Simulation summary

Co<sub>3</sub>RuSi<sub>8</sub> (space group Cmmm) | PBE (remark: doubtful: it includes the strain energy of another functional's geometry) | formation energy from the elements -0.32 eV per atom
MnNiAs (space group Pmm2) | PBE (remark: doubtful) | formation energy from the elements -0.21 eV per atom
Cl<sub>2</sub>Cu (space group P4/mmm) | PBE+D3(BJ) | formation energy from the elements -0.31 eV per atom; vs experimental value: Cl2Cu (C2/m): formation enthalpy = -220.1 kJ/mol, or -0.7604 eV/atom (298 K)
HfMo<sub>4</sub>N<sub>6</sub>Zr (space group C2/m) | PET-OMat-S (machine-learned potential) | formation energy from the elements -0.75 eV per atom
ordered Hf<sub>0.8</sub>Zr<sub>0.2</sub>N (space group I4/m) | PBEsol | formation energy from the elements -1.98 eV per atom
CsBiO2 (space group R-3m) | PBE+D3(BJ) | formation energy from the elements -1.26 eV per atom
AlC<sub>2</sub>Cr<sub>4</sub>Sn (space group P-6m2) | LDA (remark: doubtful: it includes the strain energy of another functional's geometry) | formation energy from the elements -0.06 eV per atom
Al<sub>6</sub>TaTi (space group P4/mmm) | PBEsol (remark: doubtful: it includes the strain energy of another functional's geometry) | formation energy from the elements -0.37 eV per atom